First-principles data

Formula & System & Theory & Ir 4f7/2 binding energy (referenced to the Fermi level, calibrated to one measured line) [eV] & Binding energy offset of the iridium 4f7/2 photoemission peak from the substrate's own peak [eV] & Initial-state Ir 4f7/2 chemical shift referenced to the substrate signal [eV] & Final-state (screening) contribution to the Ir 4f7/2 binding energy shift from the substrate line [eV] \\
\hline
p(2×2)-O/Ir(111) (0.25 ML, fcc hollow) & surface Ir atom (bonded to H and 9 Ir; 1.2 Å below the adsorbate-free surface's top heavy atom) beside intact adsorbed C2H6, adsorbed at an areal density of 0.98/nm² & r2SCAN ΔSCF on r2SCAN+rVV10 geometries & 60.20 & -0.61 & -0.61 & 0.00 \\